Simulation summary

## AgAl₃Ni₂ [P4/mmm]
DFT (r2SCAN) results
calculated band gap: 0.00 eV

## Pt₂SrZn₃ [P6/mmm], Zr_Sr defect, 1 in every 6 substituted
PET-OMat-S (machine-learned potential) results
substitution energy: 0.62 eV

## Pd₂Si₂Y [I4/mmm], (100) facet, slab thickness = 12.3 Å
r²SCAN+SOC results
work function: 4.36 eV

## GeHfV [P4/nmm]
DFT (PBEsol) results
volume: 16.1 Å³ per atom